a free-standing (101) film of 8 cation layers cut from monoclinic (P21/c) ZrO2, with 2 H2O taken up on each face per 42 Å² cell / r²SCAN+rVV10 (remark: the same calculation in HSE06 missed its lab check; sensitive to the arrangement of H; the k-mesh can miss a band edge) / IE from the bulk valence band edge (two-face mean) 7.12 eV
uncovered (110) face of tungsten, N atom (bonded to 2 C and Si, and to W of the surface) of intact adsorbed SiMe3(NEt2), coverage 0.88 per nm² / RPBE ΔSCF on r²SCAN+rVV10 geometries (remark: its lab check passed, but had no case like this) / N 1s binding energy (referenced to the Fermi level, calibrated to one measured line) 399.32 eV